Computed values

When the fluorine-hydrogen pair (F_O–H_i) in alpha-quartz SiO2 (charge -1, spin 1/2, about C1 symmetry, nucleus: O with 2 Si at 1.61 to 1.65 Å, 1.65 Å from the atom with the most spin) is calculated with r2SCAN on HSE06 geometries (remark: this charge is never the stable one; in a test radical the isotropic part was over 25% off the all-electron value), the isotropic hyperfine parameter a for ¹⁷O is -15.0 MHz and the A_dip(¹⁷O) (A∥ = A_iso + 2A_dip) is -2.50 MHz.

We ran HSE on interstitial Ru in monoclinic HfO2 (P21/c) (charge -1, spin 1/2, about C1 symmetry, nucleus: O with 4 Hf at 2.18 to 2.32 Å and 1 Ru at 2.28 Å, 2.28 Å from the atom with the most spin) (remark: this charge is never the stable one) and found that its isotropic hyperfine parameter a for ¹⁷O is -75.7 MHz, its A_dip(¹⁷O) (A∥ = A_iso + 2A_dip) is -11.6 MHz, its quadrupolar coupling constant χ of oxygen-17 is -1.63 MHz, its quadrupolar asymmetry parameter ηQ is 0.36, its net unpaired spin inside the atomic Voronoi polyhedron is 0.078 electrons and its local s-channel spin population (PAW-sphere projection) is 0.009 electrons.